Task: estimate the r2SCAN meta-GGA result for TaGeAs (space group C2/m).
Answer: net spin moment 0.00 μ_B/atom

Task: estimate the r2SCAN meta-GGA result for the (0001) face of Rb2ZnSiH6 (space group P63mc).
Answer: γ_surf 0.09 J m⁻²

Task: estimate the r2SCAN+rVV10 result for MgBe2Te3 (space group Cmc21).
Answer: cell volume per atom 25.7 Å3/atom

Task: estimate the r2SCAN+rVV10 result for perovskite NaMoO3 (remark: the magnetic order is undecided).
Answer: max. atomic moment 0.09 μB, μ0M 0.03 T, magnitude of the spin polarization at the Fermi level 4 % and energy of the lowest non-ferromagnetic order relative to the ferromagnetic state 1 meV per magnetic atom

Task: estimate the the study of doping limits (r2SCAN, against HSE06's band edges) result for Na2LiAs (space group P63/mmc).
Answer: p-type doping limit above the VBM -0.29 eV and n-type pinning energy below the CBM -0.62 eV

Task: estimate the r2SCAN+rVV10 result for Ag2GeTe2S (space group Cmc21).
Answer: shear modulus G 13 GPa and Young's modulus E 35 GPa

Q: What does r2SCAN meta-GGA give for Ta4B2C3 (space group P-6m2)?
A: The theoretical density is 13.66 g cm⁻³, the formation energy ΔEcp relative to the most competing phases is 75 meV atom⁻¹, the cohesive energy Ec is 8.09 eV per atom and the electronic DOS g(EF) is 0.29 per eV per atom.

Q: What does r2SCAN+rVV10 give for In3BiTe (space group P21/m)?
A: The formation energy is -0.11 eV per atom.

Q: What does r2SCAN meta-GGA give for cubic TiC?
A: The elongation of the equilibrium crystal shape is 1, the Wulff shape flatness is 1, the Wulff area fraction of the main facet family is 100 %, the area-averaged γ of the equilibrium crystal shape (ECS) is 1.78 J m⁻² and the ΔEf (5 nm particle) is -0.812 eV per atom.
Experimentally, it has a mean surface energy of 1.19 J/m² (polycrystal).

Task: estimate the r2SCAN meta-GGA result for ordered Rb0.5Li0.5O (space group Pnma).
Answer: cell volume per atom 14.2 Å3/atom

Task: estimate the HSE06, as a correction to r2SCAN+rVV10 result for the (010) face of LaAcGaN3 (space group C2/c) (remark: about 1.3 eV more on a face of like energy).
Answer: ionisation energy (IE) of the most stable crystal face calculated with HSE06 2.52 eV and depth of the HSE06 conduction band minimum below the vacuum level -0.14 eV

Task: estimate the r2SCAN meta-GGA result for KPb7Mo8O32 (space group P-4).
Answer: net spin moment 0.00 μ_B/atom

Q: What does r2SCAN meta-GGA give for Pt2Ge (space group P-3)?
A: The bulk modulus is 191 GPa.

Q: What does r2SCAN+rVV10 give for Sr3Cu2Sn2P4 (space group R-3m)?
A: The formation energy is -0.81 eV per atom.

Task: estimate the r2SCAN meta-GGA result for SrMgSbF (space group P4/nmm).
Answer: cell volume per atom 23.5 Å3/atom

Task: estimate the HSE06 hybrid DFT result for GeB4O7 (space group P-1).
Answer: calculated band-gap energy 4.83 eV